Simulation summary

Na3SbCo2O6 [C2/m], (010) surface, 4.5 Å film by HISS (remark: doubtful: the result may owe much to the strain of another method's geometry) => ionisation energy 5.8 eV
orthorhombic Pd3HfSc2Ge3 [Amm2, orthorhombic], neutral scandium-on-palladium antisite (4-fold site), supercell size: 36 atoms, reference: pure elements by hybrid DFT (HSE06) (remark: doubtful: it includes the strain energy of another functional's geometry) => formation energy 0.9 eV